Simulation summary

Calculations on α-potassium tetrahydroborate(110) in #216 (7.1 Å film) with RPBE+D3 yield a surface energy of 0.29 J/m2.
With DFT-HSE06, we obtain for monoclinic YScAl4N6 in #8 a computed band gap Eg of 3.77 eV.
With r2SCAN+rVV10, we obtain for Si substituting for Ga in In2GaAlN4 in Cm (16.7% Si) a computed largest energy gap near the Fermi level of 1.093 eV and a computed E_LUMO − E_HOMO of 0.000 eV.
With DFT (LDA), we obtain for monoclinic Ba2Sc4HfZrO12 in #6 (remark: doubtful) a directional harmonic mean hole mass ⟨1/mh*⟩⁻¹ of 1.536 m₀.
Calculations on trigonal Al5InN6(10-10) in #157 (9.6 Å film) with DFT-PBE yield a VBM depth below vacuum of 6.01 eV.
Calculations on CrB-type zirconium monosilicide(010) (9.9 Å film) with DFT (LDA) (remark: doubtful: it includes the strain energy of another functional's geometry) yield a surface energy of 2.30 J/m2.
Calculations on a nanosheet of HgGeCl6 with DFT-r2SCAN yield an E_vac − E_CBM of 4.87 eV.
Calculations on anti-CdI2-type ditantalum carbide with DFT-r2SCAN yield a formation energy per atom of -0.73 eV atom⁻¹. Experimentally, Ta2C (P-3m1) has a formation enthalpy of -197.5 kJ/mol, or -0.6823 eV/atom (298 K).